crystal	system	method	remark	result
clean (0001) surface of ruthenium	surface Ru atom (bonded to H and 9 Ru; level with the adsorbate-free surface's top heavy atom; one of 2 alike) beside reacted SiH2(NMe2)2 (split into C4H13N2Si (on Ru) and H (on Ru)), adsorbed at a surface density of 0.99 × 10¹⁴ per cm²	RPBE ΔSCF on r²SCAN+rVV10 geometries	its lab check passed, but had no case like this; other products may be lower	Ru 3d5/2 XPS peak position on a Fermi-referenced binding-energy scale calibrated with one measured line 279.69 eV; Ru 3d5/2 binding energy shift relative to the substrate peak -0.31 eV
clean (110) surface of RuAl	surface Ru atom (bonded to H, 6 Al and 4 Ru, and to Al of the adsorbate; 0.1 Å above the adsorbate-free surface's top heavy atom) beside intact adsorbed AlHMe2, adsorbed at a surface density of 1.00 × 10¹⁴ per cm²	RPBE ΔSCF on r²SCAN+rVV10 geometries	its lab check passed, but had no case like this; partly dissociated, with a bond stretched by over 18%; its calibration, in a metal, may not carry over; at best metastable, as a reacted form is lower	Ru 3d5/2 XPS peak position on a Fermi-referenced binding-energy scale calibrated with one measured line 278.98 eV